Computed values

Formula  Symmetry  Method  Density of states at the Fermi energy including spin-orbit interaction [per eV per atom]
hexagonal CeRhSn  P-62m, hexagonal  r²SCAN  1.40
monoclinic La6As3P2Te  C2/m, monoclinic  r2SCAN+rVV10  0.21